Simulation summary

## amorphous In-Ga-Zn oxide (In:Ga:Zn = 3:1:2), O atom (bonded to 2 In and 1 Ga; 3.49 Å from the defect) at interstitial H (charge -1; as H on metal; nearest metals Ga at 1.7 Å, In at 1.9 Å, Zn at 2.2 Å, Ga at 3.0 Å and In at 3.4 Å)
LAK on r²SCAN geometries results
remark: such values missed their lab check; a learned potential made the glass; the structure isn't a minimum in HSE06; usually not the lowest form at this charge
quadrupole coupling C_Q of ¹⁷O: 4.51 MHz

## the reaction CH3CH2CH2* → CH3CH2CH* + H* on Ni-terminated δ-Ni2Si(100) (axes b < a < c)
optB88-vdW//rev-vdW-DF2 results
remark: not checked against measurements
reaction energy (each species adsorbed separately): 0.33 eV